When B2 AlCo (Pm-3m) (+2.25% axial strain in the [110] direction) is calculated with GGA-PBEsol, the lowest Γ-point phonon frequency excluding acoustic modes (imaginary reported as negative) is 314.5 cm^-1, the electron-phonon coupling constant λ is 0.068 and the electronic MFP λ<sub>e</sub> (T = 300 K) is 59.71 nm.